First-principles data

| crystal | space group | functional | B_0 [GPa] |
|---|---|---|---|
| ordered Zn₀.₅Hg₀.₅S₀.₂₅Se₀.₅Te₀.₂₅ | Pmm2 | DFT-LDA | 62 |
| ordered Rb₂Se₀.₅Te₀.₅ | R3̄m | GGA-PBEsol | 14 |
| NbMo₂Si₆ | C222 | GGA-PBEsol | 209 |
| NaScAg₂Cl₆ | R3 | GGA-PBEsol | 34 |
| TiAl₃Co₄ | Im3̄m | PET-OMat-S (machine-learned potential) | 172 |
| Ta₅Sn | Cmmm | PET-OMAD-S (machine-learned potential) | 179 |
| Rb2VMnF6 | Fm-3m | GGA-PBEsol | 73 |
| BeInAlSe4 | I-4 | PET-OMat-S (machine-learned potential) | 39 |
| strontium yttrate | Fd3̄m | GGA-PBEsol | 117 |
| CsLi2As | R-3m | GGA-PBEsol | 20 |
| SrZnCdF₆ | P312 | SOGGA | 67 |
| Mn2GaBi3 | P-4m2 | GGA-PBEsol | 61 |